- θ-Al2O3 (C2/m), diffusion of the Mg_Al-V_Al complex, 4- charge state: DFT (r2SCAN) barrier to migration in the [0 1 0] direction 2.54 eV, max. ETS over solute jumps 2.36 eV, upper limit of the migration energy within the (0 0 1) plane 3.25 eV, upper limit on E_mig for 3D diffusion 3.39 eV